| Compound | Symmetry | Theory | Elastic constant C11 [GPa] | Elastic constant C12 [GPa] | Elastic constant C13 [GPa] | Elastic constant C22 [GPa] | Elastic constant C23 [GPa] | Elastic constant C33 [GPa] |
|---|---|---|---|---|---|---|---|---|
| Ca₂RhIn | Cm | r2SCAN+rVV10 | 81.8 | 67.5 | 26.5 | 75.7 | 24.4 | 13.7 |